compound	system	theory	remark	result
amine-functionalized monoclinic HfO2(001) bearing 3.8 bridging NH2 and 3.8 bridging OH groups per square nanometer	Br atom (bonded to Hf of the surface; accepting an H bond from N, accepting 2 H bonds from O) of reacted HBr (split into Br (on Hf) and H (on O)), adsorbed at a surface density of 0.95 × 10¹⁴ per cm²	HSE06 ΔSCF on r²SCAN+rVV10 geometries	not checked against measurements; the surface is metastable, as it has a lower form; other products may be lower	core-level Br 3d5/2 binding-energy shift (relative to Br bonded to H in gaseous HBr) -4.53 eV
O-precovered Ru(0001) (0.25 ML, hcp sites, 2×2)	Br atom (bonded to Hf) of intact adsorbed HfBr4, adsorbed at a surface density of 0.99 × 10¹⁴ per cm²	RPBE ΔSCF on r²SCAN+rVV10 geometries	not checked against measurements; partly dissociated, with a bond stretched by over 18%; a bond of the surface opens	core-level Br 3d5/2 binding-energy shift (relative to Br bonded to Hf in gaseous HfBr4, after adding the adsorbate-free surface's work function) -2.21 eV